Compound	System	Theory	Remark	Result
bare ruthenium(0001)	reaction Ru(EtCp)2 → C14H17Ru* + H* (by C-H scission; Ru(EtCp)2 = bis(ethylcyclopentadienyl)ruthenium) at a full inhibitor layer of hexafluoroacetylacetone (enol) (bound by Hhfac → C5HO2F6* + ½ H2; 2.5 per nm²), surface cell area 1.57 nm², p = 10 Pa	transition-state theory on optB88-vdW//r2SCAN+rVV10	not checked against measurements; the inhibitors move aside, over an unknown barrier; with estimated vibrations	activation energy of the reaction from the adsorbed state, from the local Arrhenius slope at 250 °C 0.69 eV; log10 of the forward rate constant from the adsorbed state (s⁻¹) at 250 °C 6.2; log k_b (base 10, backward reaction, s⁻¹) at 250 °C 7.3; log10 of the reaction probability per impingement at T = 250 °C -4.3
AlN(0001) with three NH2 and one NH3 per four surface Al atoms	reaction N-H* + RuO4 → N-RuO3(OH)*, surface cell area 1.00 nm², p = 10 Pa	transition-state theory on HSE06-D3(BJ)//r2SCAN+rVV10	r2SCAN+rVV10 missed its lab check on sticking probabilities; the polar slab has an unscreened field	activation energy of the reaction from the adsorbed state, from the local Arrhenius slope at 250 °C 2.14 eV; log10 of the forward rate constant from the adsorbed state (s⁻¹) at 250 °C -8.8; log10 of the forward rate per site in s⁻¹ at 250 °C, ignoring the reverse reaction -16.6
amorphous Al2O3 with 7.2 OH per nm²	reaction O-H* + Ru(PhEt)(Et-chd) → O-Ru(PhEt)(Et-chd·H)* (Ru(PhEt)(Et-chd) = (1-ethyl-1,4-cyclohexadiene)(ethylbenzene)ruthenium), 1.11 nm² cell, gas at 10 Pa	transition-state theory on optB88-vdW//r2SCAN+rVV10	r2SCAN+rVV10 missed its lab check on sticking probabilities; a lower path may exist; crowded by its periodic images; one patch of a glass that a learned potential made; the slab has a lower form	activation energy of the reaction from the adsorbed state, from the local Arrhenius slope at 250 °C 1.46 eV; log10 of the forward rate constant from the adsorbed state (s⁻¹) at 250 °C -1.8; log k_b (base 10, backward reaction, s⁻¹) at 250 °C 8.3; log10 of the forward rate per site in s⁻¹ at 250 °C, ignoring the reverse reaction -3.7
β-Si3N4(0001) surface terminated with 6.0 OH nm⁻² and 6.0 NH nm⁻²	reaction [C4H12NSi]* + Ru(tmm)(CO)3 → [C4H12NSi]Ru(tmm)(CO)2* + CO (Ru(tmm)(CO)3 = tricarbonyl(trimethylenemethane)ruthenium) at a full inhibitor layer of bis(dimethylamino)dimethylsilane (bound by SiMe2(NMe2)2 + H* → SiC4H12N* + C2H7N; 2.0 per nm²), surface cell area 1.50 nm², p = 10 Pa	transition-state theory on optB88-vdW//r2SCAN+rVV10	not checked against measurements; an unconfirmed saddle; the slab has a lower form; with estimated vibrations	activation energy of the reaction from the adsorbed state, from the local Arrhenius slope at 250 °C 1.77 eV; log10 of the forward rate constant from the adsorbed state (s⁻¹) at 250 °C -4.2; log k_b (base 10, backward reaction, s⁻¹) at 250 °C 6.1; log10 of the reaction probability per impingement at T = 250 °C -17.4
bare TiN(100)	reaction C6H6N* + H2O → aniline + OH* at a full inhibitor layer of aniline (bound by aniline → C6H6N* + ½ H2; 4.5 per nm²), 1.78 nm² cell, gas at 10 Pa	transition-state theory on r2SCAN+rVV10	this method missed its lab check on layers' densities and losses	activation energy of the reaction from the adsorbed state, from the local Arrhenius slope at 250 °C 0.07 eV; log10(ν / s⁻¹) of the reaction out of the adsorbed state at 250 °C 12.8; log10 of the forward rate constant from the adsorbed state (s⁻¹) at 250 °C 12.0; log k_b (base 10, backward reaction, s⁻¹) at 250 °C 10.7; Arrhenius activation energy of the gaseous product's desorption step, 250 °C 1.62 eV; log₁₀ of the Arrhenius prefactor for desorption of the gaseous reaction product, in s⁻¹, at 250 °C 18.6
amorphous SiO2 surface bearing 4.1 OH groups per nm²	reaction O-H* + Ti(NMe2)4 → O-Ti(NMe2)3* + HNMe2 (Ti(NMe2)4 = tetrakis(dimethylamido)titanium) at a full inhibitor layer of bis(dimethylamino)dimethylsilane (bound by SiMe2(NMe2)2 + H* → SiC4H12N* + C2H7N; 2.1 per nm²), surface cell area 1.45 nm², p = 10 Pa	transition-state theory on optB88-vdW//r2SCAN+rVV10	not checked against measurements; an unconfirmed saddle; one patch of a glass that a learned potential made; the slab has a lower form; with estimated vibrations	activation energy of the reaction from the adsorbed state, from the local Arrhenius slope at 250 °C 0.56 eV; log10 of the forward rate constant from the adsorbed state (s⁻¹) at 250 °C 5.9; log k_b (base 10, backward reaction, s⁻¹) at 250 °C 10.8; log10 of the reaction probability per impingement at T = 250 °C -4.7
bare platinum(111)	reaction Mo(cht)(CO)3 → C10H7MoO3* + H* (by C-H scission; Mo(cht)(CO)3 = tricarbonyl(cycloheptatriene)molybdenum), surface cell area 1.07 nm², p = 10 Pa	transition-state theory on optB88-vdW//r2SCAN+rVV10	r2SCAN+rVV10 missed its lab check on sticking probabilities; a lower, reacted state exists; crowded by its periodic images; its electronic state is in doubt; the adsorbed molecule has a nearly broken bond	activation energy of the reaction from the adsorbed state, from the local Arrhenius slope at 250 °C 1.14 eV; log10 of the forward rate constant from the adsorbed state (s⁻¹) at 250 °C 3.0
Cu2O(100) surface bearing 5.6 bridging OH groups per nm², representing the native oxide of copper	reaction O-H* + Ru(tmm)(CO)3 → O-Ru(CO)3(tmm·H)* (Ru(tmm)(CO)3 = tricarbonyl(trimethylenemethane)ruthenium) at a full inhibitor layer of aniline (bound by aniline + OH* → C6H6N* + H2O; 4.2 per nm²), surface cell area 1.43 nm², p = 10 Pa	transition-state theory on HSE06-D3(BJ)//r2SCAN+rVV10	not checked against measurements; from a constrained structure, not a true saddle; with estimated vibrations	activation energy of the reaction from the adsorbed state, from the local Arrhenius slope at 250 °C 4.47 eV; log10 of the forward rate constant from the adsorbed state (s⁻¹) at 250 °C -30.2; log10 of the reaction probability per impingement at T = 250 °C -43.7
bare tungsten(110)	reaction Mo(CO)6 → Mo(CO)5* + CO* at a full inhibitor layer of trimethylamine (bound by NMe3 → C3H8N* + ½ H2; 3.4 per nm²), surface cell area 1.48 nm², p = 10 Pa	transition-state theory on optB88-vdW//r2SCAN+rVV10	not checked against measurements; from a constrained structure, not a true saddle; other bonds change too; the inhibitors move aside, over an unknown barrier; the top may be a constrained point on the way into the layer; with estimated vibrations	activation energy of the reaction from the adsorbed state, from the local Arrhenius slope at 250 °C 0.90 eV; log10 of the forward rate constant from the adsorbed state (s⁻¹) at 250 °C 1.7; log k_b (base 10, backward reaction, s⁻¹) at 250 °C -24.6; log10 of the reaction probability per impingement at T = 250 °C -10.2
bare molybdenum(110)	reaction Mo(NtBu)2(NMe2)2 → Mo(NtBu)2(NMe2)* + NMe2* (Mo(NtBu)2(NMe2)2 = bis(tert-butylimido)bis(dimethylamido)molybdenum) at a full inhibitor layer of butanal (bound by butanal → C4H7O* + ½ H2; 5.9 per nm²), surface cell area 1.54 nm², p = 10 Pa	transition-state theory on optB88-vdW//r2SCAN+rVV10	not checked against measurements; a structure isn't fully relaxed; from a constrained structure, not a true saddle; with estimated vibrations	activation energy of the reaction from the adsorbed state, from the local Arrhenius slope at 250 °C 4.83 eV; log10 of the forward rate constant from the adsorbed state (s⁻¹) at 250 °C -38.1; log10 of the reaction probability per impingement at T = 250 °C -49.8
hydroxylated monoclinic ZrO2(-111), with 4.5 bridging OH per nm²	reaction Zr(NMe2)4 → Zr(NMe2)3* + NMe2* (Zr(NMe2)4 = tetrakis(dimethylamido)zirconium) at a full inhibitor layer of (dimethylamino)trimethylsilane (bound by SiMe3(NMe2) + H* → SiC3H9* + C2H7N; 3.0 per nm²), 1.33 nm² cell, gas at 10 Pa	transition-state theory on optB88-vdW//r2SCAN+rVV10	not checked against measurements; a higher saddle may lie on the way; from a constrained structure, not a true saddle; with estimated vibrations	activation energy of the reaction from the adsorbed state, from the local Arrhenius slope at 250 °C 3.67 eV; log10 of the forward rate constant from the adsorbed state (s⁻¹) at 250 °C -28.5; log10 of the reaction probability per impingement at T = 250 °C -39.6
H-terminated Si(110) (one H per top-layer Si atom)	reaction Si-H* + B2H6 → Si-B2H5* + H2, surface cell area 1.25 nm², p = 10 Pa	transition-state theory on rev-vdW-DF2//r2SCAN+rVV10	this method missed its lab check on sticking probabilities; a lower path may exist	activation energy of the reaction from the adsorbed state, from the local Arrhenius slope at 250 °C 1.59 eV; log10 of the forward rate constant from the adsorbed state (s⁻¹) at 250 °C -3.7; log k_b (base 10, backward reaction, s⁻¹) at 250 °C 8.8; log10 of the reaction probability per impingement at T = 250 °C -17.1
amorphous TiO2 surface bearing 4.1 OH groups per nm²	reaction O-H* + Mo(NMe2)4 → O-Mo(NMe2)3* + HNMe2 (Mo(NMe2)4 = tetrakis(dimethylamido)molybdenum), surface cell area 1.46 nm², p = 10 Pa	transition-state theory on r2SCAN+rVV10	this method missed its lab check on sticking probabilities; a lower path may exist; an electron probably moves on adsorption; one patch of a glass that a learned potential made	activation energy of the reaction from the adsorbed state, from the local Arrhenius slope at 250 °C 0.65 eV; log10(ν / s⁻¹) of the reaction out of the adsorbed state at 250 °C 12.2; log10 of the forward rate constant from the adsorbed state (s⁻¹) at 250 °C 6.0
amorphous WO3 with an OH density of 4.1 nm⁻², as a model of native W oxide	reaction [C4H12NSi]H* + Ru(EtCp)2 → [C4H12NSi]Ru(EtCp)* + EtCpH (Ru(EtCp)2 = bis(ethylcyclopentadienyl)ruthenium) at a full inhibitor layer of bis(dimethylamino)dimethylsilane (bound by SiMe2(NMe2)2 + 2 H* → SiC4H13N* + C2H7N; 2.0 per nm²), surface cell area 1.46 nm², p = 10 Pa	transition-state theory on ωB97M-V//r2SCAN+rVV10	not checked against measurements; a structure isn't fully relaxed; from a constrained structure, not a true saddle; one patch of a glass that a learned potential made; with estimated vibrations	activation energy of the reaction from the adsorbed state, from the local Arrhenius slope at 250 °C 5.25 eV; log10 of the forward rate constant from the adsorbed state (s⁻¹) at 250 °C -37.4; log10 of the reaction probability per impingement at T = 250 °C -47.4
amorphous HfO2 surface bearing 6.7 OH groups per nm²	reaction C3H9OSi* + H2O → C3H10OSi + OH* at a full inhibitor layer of methoxytrimethylsilane (bound by SiMe3(OMe) + H* → SiC3H9* + CH4O; 2.5 per nm²), surface cell area 1.19 nm², p = 10 Pa	transition-state theory on HSE06-D3(BJ)//r2SCAN+rVV10	r2SCAN+rVV10 missed its lab check on layers' densities and losses; one patch of a glass that a learned potential made	activation energy of the reaction from the adsorbed state, from the local Arrhenius slope at 250 °C 0.97 eV; log10 of the forward rate constant from the adsorbed state (s⁻¹) at 250 °C 3.0; log k_b (base 10, backward reaction, s⁻¹) at 250 °C 8.8; Arrhenius activation energy of the gaseous product's desorption step, 250 °C 0.64 eV; log10[k_des(product) (s⁻¹)] at 250 °C 11.0; log10 of the reaction probability per impingement at T = 250 °C -6.1
bare copper(111)	reaction HfCl4 → HfCl3* + Cl* at a full inhibitor layer of butyl(dimethylamino)dimethylsilane (bound by SiMe2(nBu)(NMe2) → SiC8H20N* + ½ H2; 1.3 per nm²), surface cell area 1.48 nm², p = 10 Pa	transition-state theory on r2SCAN+rVV10	not checked against measurements; from a constrained structure, not a true saddle; the top may be a constrained point on the way into the layer; with estimated vibrations	activation energy of the reaction from the adsorbed state, from the local Arrhenius slope at 250 °C 0.03 eV; log10(ν / s⁻¹) of the reaction out of the adsorbed state at 250 °C 12.1; log10 of the forward rate constant from the adsorbed state (s⁻¹) at 250 °C 11.7; log k_b (base 10, backward reaction, s⁻¹) at 250 °C 7.3; log10 of the forward rate per site in s⁻¹ at 250 °C, ignoring the reverse reaction 3.6
bare rhodium(111)	reaction BuSH → SBu* + H* (by S-H scission; BuSH = butanethiol), surface cell area 0.99 nm², p = 10 Pa	transition-state theory on optB88-vdW//r2SCAN+rVV10	r2SCAN+rVV10 missed its lab check on sticking probabilities; its electronic state is in doubt; r2SCAN+rVV10's magnetism here may be an artefact	activation energy of the reaction from the adsorbed state, from the local Arrhenius slope at 250 °C 0.07 eV; log10 of the forward rate constant from the adsorbed state (s⁻¹) at 250 °C 11.9; log k_b (base 10, backward reaction, s⁻¹) at 250 °C 1.9; log10 of the reaction probability per impingement at T = 250 °C 0.0